First-principles data

compound, system, functional, remark, result
clean TiN(100) surface, "one impact of a neutral 25 eV O atom, θ = 0°, aim point 0.1 Å from the topmost Ti, impact parameter 0.10 Å to an Ti at depth 0.2 Å and 0.10 Å to an N at depth 2.2 Å, T = 0 K, depth positive below the host's top atom, negative above", r²SCAN molecular dynamics, "the pseudopotentials make the closest collision's repulsion too high; one trajectory, not a mean", nearest-neighbor distance d_NN of the projectile at 23.7 fs 2.75 angstrom
"Si(111), with one Cl on each top Si atom", "one impact of a neutral 25 eV Ar atom, incident along the normal, aimed at a point 0.1 Å from the highest Si atom, on a line that passes 0.10 Å from Cl 2.1 Å above the top and 0.10 Å from Si at the top, slab at 0 K, depths below the host's highest atom, negative above it", r²SCAN molecular dynamics, "one trajectory, not a mean", nearest-neighbor distance d_NN of the projectile at 1.2 fs 3.67 angstrom; nearest-neighbor distance d_NN of the projectile at 7.1 fs 3.02 angstrom; nearest-neighbor distance d_NN of the projectile at 13 fs 2.38 angstrom; nearest-neighbor distance d_NN of the projectile at 19.3 fs 1.79 angstrom; nearest-neighbor distance d_NN of the projectile at 24.1 fs 1.58 angstrom; nearest-neighbor distance d_NN of the projectile at 39.1 fs 2.37 angstrom